Simulation summary

Si3Ge5 (space group P-43m); DFT-PBEsol; calculated lowest direct band-gap energy E_dir 0.433 eV
tetragonal Zr2TiMoN4 (space group I-4m2, tetragonal), +2% (001) biaxial strain; DFT (r2SCAN); length of lattice vector a 4.550 Å; c lattice constant 8.745 Å; density 7.013 g cm⁻³; average distance from each atom to its closest neighbor 2.165 Å; d_min(Mo–first shell) 2.196 Å; longest center-to-vertex distance in the Mo coordination polyhedron 2.276 Å
Mg2TeS (space group P-4m2); DFT-PBE (remark: without LO-TO splitting); maximum zone-center phonon frequency (no LO-TO splitting) 293 cm-1
monoclinic Ba2EuWO6 (space group C2/m, monoclinic); PBE+U; average volume per atom 16.3 Å^3/atom